Computed values

Task: estimate the PET-OMat-S (machine-learned potential) result for Pt5Sn2 [#123].
Answer: elastic tensor component C44 65.76 GPa, ν_VRH 0.352, longitudinal sound velocity v_l (polycrystalline) 3.915 km s⁻¹, speed of sound (shear waves, polycrystal) 1.873 km s⁻¹ and Θ_D (elastic) 239.1 K

Task: estimate the HSE06 result for Mg4Ta2Pd3Ir3 [P4/mmm].
Answer: N(E) within ~0.4 eV of E_F 0.441 states/eV per atom

Task: estimate the LDA result for Ga4Te2SeS [#160].
Answer: computed energy gap 0.35 eV

Task: estimate the HSE06 result for LaAlP2O6 [#166] (at a pressure of 10 GPa).
Answer: average volume per atom 10.8 Å^3/atom

Q: What does r2SCAN+rVV10 give for FePdB2 [#74] (remark: doubtful: it includes the strain energy of another functional's geometry)?
A: The ΔE_f is -0.01 eV per atom.

Task: estimate the rev-vdW-DF2 result for ZnSnSCl2 [#63] (-1.6% [001] uniaxial strain).
Answer: average volume per atom 22.4 Å^3/atom

Q: What does SOGGA give for LiNbO3-type lithium tantalate?
A: The conduction-band effective mass is 0.96 m0.

Task: estimate the PBEsol+SOC result for VFeAs2 [Pmc21].
Answer: net spin moment 0.45 Bohr magnetons per atom